Compound; Symmetry; Case; Theory; Remark; Result
cadmium selenide (CdSe); P63mc; wurtzite-type, stretched along [10-10] with transverse and shear stresses relaxed to zero; r²SCAN; -; "σ_true (tension, ε = 1%) 0.43 GPa; σ_true (tension, ε = 2.5%) 1.10 GPa; σ_true (tension, ε = 5%) 2.25 GPa; σ_true (tension, ε = 7.5%) 3.43 GPa; σ_true (tension, ε = 10%) 4.59 GPa; σ_true (tension, ε = 12.5%) 5.66 GPa"
boron phosphide (BP); F-43m; stretched along [110], otherwise unconstrained; RPBE; past the first instability in r2SCAN; "σ_true (tension, ε = 22.5%) 39.9 GPa; σ_true (tension, ε = 25%) 40.4 GPa; σ_true (tension, ε = 27.5%) 40.5 GPa; σ_true (tension, ε = 30%) 40.2 GPa; σ_true (tension, ε = 32.5%) 39.4 GPa"
lithium fluoride (LiF); Fm-3m; stretched along [111], otherwise unconstrained; PBEsol; -; "σ_true (tension, ε = 1%) 1.44 GPa; σ_true (tension, ε = 2.5%) 3.58 GPa; σ_true (tension, ε = 5%) 7.09 GPa; σ_true (tension, ε = 7.5%) 10.4 GPa; σ_true (tension, ε = 10%) 13.7 GPa; σ_true (tension, ε = 12.5%) 16.7 GPa"
molybdenum (Mo); Im-3m; periodically ordered alloy containing 1 Be_Mo per 16 Mo lattice sites, neutral Mo15Be supercell, space group Pm-3m, uniaxial tension along [100], transverse stresses relaxed; PBEsol; -; "σ_true (tension, ε = 12.5%) 25.4 GPa; σ_true (tension, ε = 13.8%) 25.0 GPa; σ_true (tension, ε = 15%) 23.2 GPa"